Calculated properties

compound  symmetry  method  result
Li2TiMoO6  R3  CHGNet 0.3.0 (machine-learned potential)  lowest optical phonon at the zone centre (negative if imaginary) 142.0 cm⁻¹
tetragonal Ti<sub>4</sub>IrPd<sub>3</sub>  P4/mmm, no. 123  SCAN  density of states within about 0.2 eV of the Fermi level 1.175 states/eV per atom